First-principles data

Formula	Symmetry	Theory	Result	experimental value
monoclinic Cd2GeO4	C2/m	DFT-r2SCAN	ρ 7.351 g/cm^3; average nearest-neighbour interatomic distance 1.973 Å; a 10.55 Å; lattice parameter b 3.068 Å; unit cell dimension c 5.689 Å; conventional unit cell angle β 117.6 deg	Cd2GeO4 (olivine, Pnma): density = 6.4 g/cm³ (direct density measurement)
tetragonal GaAgSe2	P-4m2	DFT-r2SCAN	ρ 5.610 g/cm^3; average nearest-neighbour interatomic distance 2.488 Å; a 3.954 Å; unit cell dimension c 6.354 Å; minimum Ag–neighbor distance d_min 2.640 Å	GaAgSe2 (chalcopyrite, I-42d): density = 5.7 g/cm³ (298 K)